Formula	Theory	Remark	Result
adsorbed Ru(c-CH2CHCHCHCHCH)(C6H6) on Ru(0001)	rev-vdW-DF2	this method missed its lab check	E_f [reference phases: Ru(s), CH4(g), H2(g)] 10.08 eV
[010] symmetric tilt grain boundary with (107) boundary plane in C11b MoSi2	RPBE	not checked against measurements	separation energy 2.53 J m-2